cubic ScMgZnAl intermetallic (#216) / r²SCAN / real permittivity ε′ at 633 nm 2.8 / optical dielectric constant (imaginary part, 633 nm) 15
Cu2ZnAlSe4 (I-42m) / r²SCAN / real permittivity ε′ at 633 nm 3.8 / optical dielectric constant (imaginary part, 633 nm) 1.2
hexagonal hafnium iridium selenide Hf6IrSe2 (#189) / r²SCAN / real permittivity ε′ at 633 nm -3.7 / optical dielectric constant (imaginary part, 633 nm) 27
trigonal zirconium gallium antimonide Zr10GaSb6 (#162) / r²SCAN / real permittivity ε′ at 633 nm 0.64 / optical dielectric constant (imaginary part, 633 nm) 18